Simulation summary

formula; symmetry; case; theory; NH3 dissociation TS energy from a machine-learning potential on structures it optimized [eV]; machine learning force field (MLFF) energy of nondissociative NH3 adsorption at MLFF-relaxed geometries [eV]; dissociative adsorption energy of NH3 with fragments on neighboring sites, relaxed and evaluated with a machine-learned potential [eV]
Ba-Ni-Zn compound BaNi2Zn; R-3m; (0001) surface; PET-MAD; -0.14; -0.78; -1.48